Computed values

- ScInNb₂O₈ in P2, neutral fluorine in an interstitial position, relative to the pure elements, supercell of 24 atoms: SevenNet-0 (machine-learned potential) formation energy 0.38 eV
- Ba₂CuScO₄ in P4/mmm, neutral scandium self-interstitial, relative to the pure elements, supercell of 32 atoms: PBEsol formation energy 0.89 eV
- ordered Mg₀.₅Cd₀.₅SnO₃ in R3, neutral vacancy on the magnesium sublattice, relative to the pure elements, supercell of 40 atoms: PBE+D3 (remark: doubtful: it includes the strain energy of another functional's geometry) formation energy 9.81 eV
- ω-tungsten diboride, neutral vacancy on the tungsten sublattice, B-rich case, periodic cell with 48 atoms: PBEsol (remark: doubtful) formation energy 1.30 eV
- BaSrCa8 in P4/m, neutral H interstitial, 30-atom cell, from the pure elements: r²SCAN (remark: doubtful: it includes the strain energy of another functional's geometry) formation energy -0.74 eV
- SrIn₂P₂ in P6₃/mmc, neutral vacancy on the phosphorus sublattice, relative to the pure elements, supercell of 30 atoms: PBE formation energy 2.22 eV
- Ga2TeSe in P63mc, neutral Te vacancy, 32-atom cell, from the pure elements: SevenNet-l3i5+D3(BJ) (machine-learned potential) formation energy 1.98 eV
- copper thiochromite in I4₁/amd, neutral oxygen in an interstitial position, relative to the pure elements, supercell of 28 atoms: PBEsol formation energy -0.10 eV
- In₂MnFeO₆ in P6̄m2, neutral vacancy on the indium sublattice, relative to the pure elements, supercell of 30 atoms: PBE (remark: not the ground state; doubtful) formation energy 3.50 eV
- TaMoS₄ in P6̄m2, neutral tantalum-on-molybdenum antisite defect, relative to the pure elements, supercell of 24 atoms: PET-OMat-S (machine-learned potential) (remark: doubtful: it includes the strain energy of another functional's geometry) formation energy -0.57 eV
- SnSi4Ge5 in I-4m2, neutral Si interstitial, 30-atom cell, from the pure elements: PBEsol formation energy 3.22 eV
- TiH in Fm-3m, neutral H interstitial, 54-atom cell, H-rich: WC (remark: doubtful: it includes the strain energy of another functional's geometry) formation energy -0.53 eV
- TiNbCN in P1̄, neutral nitrogen-on-carbon antisite defect, relative to the pure elements, supercell of 32 atoms: PBEsol formation energy -1.48 eV
- HfZrO4 in Pmmn, neutral O vacancy (site 2 of 4), 48-atom cell, from the pure elements: PBE formation energy 5.70 eV
- Zr₆CN₅ in P3̄m1, neutral vacancy on the nitrogen sublattice (site 3 of 3), relative to the pure elements, supercell of 36 atoms: PBEsol (remark: doubtful) formation energy 3.36 eV
- GeC7 in P-43m, neutral H interstitial, 64-atom cell, Ge-rich: PBE formation energy 2.18 eV
- ordered ZnS₀.₅Se₀.₅ in R3m, neutral vacancy on the sulfur sublattice, relative to the pure elements, supercell of 28 atoms: RPBE (remark: doubtful: it includes the strain energy of another functional's geometry) formation energy 2.95 eV
- RbKSn₂O₃ in R3̄m, neutral vacancy on the rubidium sublattice, 28-atom supercell, +1% in-plane biaxial strain, (0001)-oriented in the ordered crystal's frame, pure-element reservoirs: PBEsol formation energy 2.62 eV
- InGa3Sb4 in P-43m, neutral Sb-on-Ga antisite, 32-atom cell, from the pure elements: PET-MAD-S 1.6 (machine-learned potential) formation energy 1.60 eV
- α-germanium(IV) nitride, neutral vacancy on the nitrogen sublattice (site 3 of 4), N-rich case, periodic cell with 28 atoms: PBE formation energy 2.59 eV
- Mo4S7Se in P3m1, neutral Se-on-Mo antisite (site 2 of 4), 48-atom cell, from the pure elements: r²SCAN (remark: doubtful: it includes the strain energy of another functional's geometry) formation energy 6.89 eV
- HfTa₂C₃ in P3̄m1, neutral vacancy on the hafnium sublattice, relative to the pure elements, supercell of 24 atoms: MACE-MPA-0 (machine-learned potential) formation energy 5.88 eV
- chalcopyrite silver indium diselenide in I4̄2d, neutral indium self-interstitial, relative to the pure elements, supercell of 32 atoms: PBEsol (remark: doubtful) formation energy 1.45 eV
- LiGaSSe in P3m1, neutral gallium self-interstitial, relative to the pure elements, supercell of 36 atoms: PBEsol (remark: doubtful: it includes the strain energy of another functional's geometry) formation energy 1.21 eV
- manganese diboride in P6/mmm, neutral vacancy on the boron sublattice, B-rich case, periodic cell with 24 atoms: PBEsol formation energy 0.65 eV
- ordered PbZr₀.₅Ti₀.₅O₃ in I4mm, neutral zirconium self-interstitial, relative to the pure elements, supercell of 30 atoms: MACE-MPA-0 (machine-learned potential) formation energy 0.76 eV
- LiPtAl₂ in Fm3̄m, neutral aluminum-on-platinum antisite defect, relative to the pure elements, supercell of 32 atoms: PET-MAD-S 1.6 (machine-learned potential) formation energy 3.34 eV
- ZrNb₂CN₂ in I4/mmm, neutral vacancy on the zirconium sublattice, relative to the pure elements, supercell of 30 atoms: PBEsol formation energy 4.46 eV
- WMo3Te8 in P-6m2, neutral Te vacancy (site 2 of 4), 36-atom cell, from the pure elements: LDA (remark: doubtful: it includes the strain energy of another functional's geometry) formation energy 2.75 eV
- ordered Al₀.₇₅Ga₀.₂₅N in Pm3̄m, neutral vacancy on the nitrogen sublattice (next to 6 Al), relative to the pure elements, supercell of 32 atoms: PBEsol formation energy 5.86 eV
- ordered Ge₀.₀₆₂₅Si₀.₉₃₇₅ in Cm, neutral vacancy on the silicon sublattice (site 14 of 15), Si-rich case, periodic cell with 48 atoms: r²SCAN (remark: doubtful) formation energy 3.00 eV
- HfSiC₂ in P6₃mc, neutral silicon-on-carbon antisite defect (next to 3 Hf and 1 Si), relative to the pure elements, supercell of 32 atoms: PBEsol formation energy 4.22 eV